Simulation summary

1. tetragonal Sr5Ca3 (space group I4/mmm): r2SCAN+D4 average DOS within approximately ±0.4 eV of the Fermi level 1.177 states/eV per atom
2. Ta2SSe3 (space group P3m1), I substituting for Se (site 3 of 3), 1 in 12: DFT-LDA (remark: doubtful: the cells may differ in a second way, such as a distortion that only some of them made, so their differences needn't come from the stated change) average DOS within approximately ±0.4 eV of the Fermi level 0.523 states/eV per atom
3. orthorhombic SrSi (100) surface (space group Cmcm), 9.4-Å-thick slab: GGA-PBE average DOS within approximately ±0.2 eV of the Fermi level 0.647 states/eV per atom
4. orthorhombic ScGaAlN3 (010) surface (space group Imm2), 6.6-Å-thick slab: PET-OMat-S (machine-learned potential) specific surface energy 0.9 J/m²
5. monoclinic Hg5SeTe4 (010) surface (space group Cm), 6.8-Å-thick slab: GGA-PBEsol ⟨d_NN⟩ 2.719 Å, film thickness t from the outermost nuclear positions 5.025 Å, shortest interatomic distance 2.597 Å
6. trigonal SrCd2As2 (0001) surface (space group P-3m1), 14.7-Å-thick slab: GGA-PBE E_vac − E_CBM 4.1 eV
7. rhombohedral MgAl (10-10) surface (space group R-3m), 6.2-Å-thick slab: GGA-PBE (remark: doubtful) average DOS within approximately ±0.2 eV of the Fermi level 0.459 states/eV per atom
8. rutile VO2 (001) surface (space group P4_2/mnm), 7.0-Å-thick slab: GGA-PBEsol specific surface energy 1.4 J/m²
9. tetragonal Mg3ZnO4 (space group P4/mmm), +1.6% biaxial strain in the (001) plane: PBE0@PBE calculated max. energy gap near E_F 4.542 eV, calculated energy gap between occupied and unoccupied states 4.542 eV
10. SnMgTiTe4, neutral Ti monovacancy (V_Ti) in a sheet, vs. pure elements, 28 atoms/cell: WC (remark: doubtful: it includes the strain energy of another functional's geometry) formation energy 1.7 eV
11. TaNbO5 (space group Pmm2): GGA-PBE calculated max. energy gap near E_F 1.659 eV, calculated energy gap between occupied and unoccupied states 1.659 eV
12. Heusler FeCo2In (space group Fm-3m): GGA-PBEsol calculated energy band gap 0.0 eV
13. monoclinic BaPbSn2S4 (space group C2/m): GGA-PBEsol electron effective mass m* 0.26 m_0
14. hexagonal La2O3 (space group P-3m1), Cl substituting for O (4-fold site), 1 in 18: r²SCAN substitutional energy 4.8 eV
15. trigonal MnFe2 (space group P-3m1): GGA-PBEsol average DOS within approximately ±0.2 eV of the Fermi level 1.185 states/eV per atom, spin polarization near E_F 52.37 %, maximum local spin moment 2.094 μB
16. MoSi2-type Hf2Cu (space group I4/mmm), neutral antisite Hf on the Cu sublattice (Hf_Cu), 27-atom supercell at -1% (001) epitaxial strain: GGA-PBEsol average DOS within approximately ±0.4 eV of the Fermi level 0.782 states/eV per atom
17. rhombohedral Cs6OBrCl3 (space group R-3c): GGA-PBEsol cell volume per atom 38 A^3/atom
18. Y4SeSTe4 (space group Imm2): optB86b-vdW alloy formation enthalpy from the P-6m2 parent compounds Y2SeTe2 and Y2STe2 -1.763 meV per atom
19. trigonal Ba3Zn3As2TeO14 (space group P321): GGA-PBE electron effective mass m* 0.41 m_0
20. alpha-TiO (010) surface, 4.1-Å-thick slab: DFT-LDA calculated energy band gap 0.0 eV
21. orthorhombic WMo3Te8 (space group Imm2), neutral antisite W on the Mo sublattice (W_Mo) (site 1 of 2), 24-site supercell: rev-vdW-DF2 average outward displacement of the defect's nearest neighbors 0.003 Å, maximum atomic displacement in the host lattice 0.004 Å
22. AgCuS (space group Pnma), Cd substituting for Cu, 1 in 8: PET-OMat-S (machine-learned potential) substitutional energy 0.3 eV
23. monoclinic Mg4ZnS5 (100) surface (space group C2/m), 10.6-Å-thick slab: GGA-PBE E_vac − E_CBM 3.7 eV
24. trigonal HgZn7S6Te2 (space group P3m1), neutral antisite Te on the S sublattice (Te_S) (site 2 of 6), vs. pure elements, 48 atoms/cell: PET-OMAD-S (machine-learned potential) formation energy 0.6 eV
25. rhombohedral MgZn4SSe4 (space group R3m): GGA-PBEsol calculated max. energy gap near E_F 1.374 eV, calculated energy gap between occupied and unoccupied states 1.374 eV
26. hexagonal InS (space group P-6m2): PBE+D3(BJ) length of lattice vector a 3.871 Å, lattice parameter c 16.00 Å, calculated density 4.699 g cm⁻³, ⟨d_NN⟩ 2.528 Å, mean interlayer distance 8.001 Å; vs measured: InS (Pnnm): density = 5.18 g/cm³
27. Ba3SrMo4O16 (space group P1), F substituting for O (site 16 of 16), 1 in 32: GGA-PBEsol substitutional energy 0.5 eV
28. simple cubic Ge (111) surface, 6.2-Å-thick slab: SevenNet-0 (machine-learned potential) specific surface energy 0.5 J/m²; vs measured: Ge (Fd-3m): surface energy = 1.06 J/m² ((111) face, near liquid nitrogen temperature)
29. Ru2CSi (space group P21), (100) surface, 13.2 Å film: GGA-PBE (remark: doubtful: it includes the strain energy of another functional's geometry) specific surface energy 1.9 J/m²
30. rhombohedral LiInAsCl (space group R3m): GGA-PBEsol calculated smallest direct gap 0.899 eV
31. monoclinic BaB2S4 (space group Cc), neutral B monovacancy (V_B) (3-fold site), 28-site supercell: GGA-PBE cell spin magnetic moment 1 μB, maximum local spin moment 0.274 μB
32. orthorhombic Cs2LiCl3 (110) surface (space group Cmcm), 8.4-Å-thick slab: PET-OMAD-S (machine-learned potential) specific surface energy 0.2 J/m²